Ir2Nb (I4/mmm) was studied in DFT (PBEsol), where its average DOS within approximately ±0.2 eV of the Fermi level equals 1.352 states/eV per atom and its average band velocity magnitude at EF equals 2.990 10⁵ m/s.

Within DFT-LDA, silver copper sulfide (AgCuS) (P63/mmc) (keeping the NaCuS lattice) is found to have an average DOS within approximately ±0.2 eV of the Fermi level of 0.071 states/eV per atom.

Mg2Ge (P-62m) was studied in hybrid DFT (HSE06), where its average DOS within approximately ±0.2 eV of the Fermi level equals 0.171 states/eV per atom.

NiNb (P4/mmm) was studied in DFT (r2SCAN), where its average DOS within approximately ±0.2 eV of the Fermi level equals 0.904 states/eV per atom, its average band velocity magnitude at EF equals 4.418 10⁵ m/s, its orientationally averaged unscreened plasma frequency equals 6.707 eV, its ab-plane unscreened plasma frequency equals 6.836 eV, its Drude plasma frequency for light polarized along c equals 6.443 eV and its orientation-averaged ρλ product equals 6.123 10⁻¹⁶ Ω m².

Ag2Al (I4/mmm) was studied in r2SCAN+SOC (remark: doubtful: it relaxed to a cell whose proportions differ from the given one's by over 8%), where its average DOS within approximately ±0.2 eV of the Fermi level equals 0.215 states/eV per atom and its average band velocity magnitude at EF equals 13.31 10⁵ m/s.

Within hybrid DFT (HSE06), Sc3HgGa2 (P4/mmm) is found to have an average DOS within approximately ±0.2 eV of the Fermi level of 0.386 states/eV per atom, a G_Hill of 41.94 GPa, a VRH Young's modulus of 107.9 GPa, an elastic tensor component C11 of 116.8 GPa, an elastic tensor component C12 of 60.34 GPa and an elastic tensor component C13 of 74.80 GPa.

Within HSE12, W5V3 (Im-3m) is found to have an average DOS within approximately ±0.2 eV of the Fermi level of 0.503 states/eV per atom.

CuPt6Sb (Fm-3m) was studied in SG4 (remark: doubtful: the average over energy may be far from the value at the Fermi level itself, and can even change the other way), where its average DOS within approximately ±0.2 eV of the Fermi level equals 0.725 states/eV per atom.

Within hybrid DFT (HSE06), Hf5Ta (P-62m) (remark: doubtful: differences from other cells or methods may come from unequal k-meshes, smearings or other settings) is found to have an average DOS within approximately ±0.2 eV of the Fermi level of 0.836 states/eV per atom.

Al4NP2Sb (P3m1) was studied in MS-PBEl, where its average DOS within approximately ±0.2 eV of the Fermi level equals 0.085 states/eV per atom.

Within LAK, AgCo2Ru (P3m1) (at 6 GPa) is found to have an average DOS within approximately ±0.2 eV of the Fermi level of 0.785 states/eV per atom, an average band velocity magnitude at EF of 3.471 10⁵ m/s, a near-EF spin polarization of -45.29 % and a maximum site-projected spin moment of 2.023 μ_B.

Within HSE12s, WAl2 (Cmcm) is found to have an average DOS within approximately ±0.2 eV of the Fermi level of 0.174 states/eV per atom.